Simulation summary

* MnNi2 (C2/m, #12), (001) face, slab: large: r2SCAN ΔE_C* (r2SCAN) 1.68 eV, ΔE_O* (r2SCAN) -0.46 eV, r²SCAN adsorption energy difference ΔE_C* − ΔE_O* 2.14 eV